{"compound": "zinc-blende GaP", "space_group": "F-43m", "system": "(110) surface, 5.8 Å film", "method": "PBEsol", "IP [eV]": 5.4, "experiment": "ionisation energy = 5.98 eV (single crystal, (110) face, 1x1 surface)"}
{"compound": "IrNiCuAl3", "space_group": "P4mm", "system": "(110) surface, 4.2 Å film", "method": "r2SCAN", "density of states N(E) averaged over approximately E_F ± 0.2 eV [states/eV per atom]": 0.462}
{"compound": "orthorhombic ordered InP0.5As0.5", "space_group": "Pmm2", "system": "neutral In vacancy (site 6 of 6), 24-atom supercell", "method": "PBEsol", "mean outward relaxation of the nearest neighbours around the defect [Å]": -0.590, "largest displacement magnitude among host-lattice atoms [Å]": 0.615}
{"compound": "orthorhombic In2Te3 (indium(III) telluride)", "space_group": "Immm", "system": "neutral Te vacancy (site 4 of 4), 30-atom supercell", "method": "PBEsol", "density of states N(E) averaged over approximately E_F ± 0.4 eV [states/eV per atom]": 0.441}
{"compound": "Zr3Te2S", "space_group": "R32", "system": "(10-10) surface, 7.4 Å film", "method": "HSE03", "remark": "doubtful: the step to a band edge, which was taken from another method's bands, may not hold here", "calculated energy gap [eV]": 0.2}
{"compound": "beta-iron monoboride (010) surface", "system": "8.8 Å slab", "method": "PW91", "remark": "doubtful: it includes the strain energy of another functional's geometry", "surface formation energy [J/m2]": 3.1}
{"compound": "InGaS2", "system": "sheet", "method": "PBEsol", "remark": "doubtful", "IP [eV]": 6.4}
{"compound": "CsCl-type RuSi", "space_group": "Pm-3m", "system": "(110) surface, 4.1 Å film", "method": "PET-OMAD-S (machine-learned potential)", "surface formation energy [J/m2]": 1.9}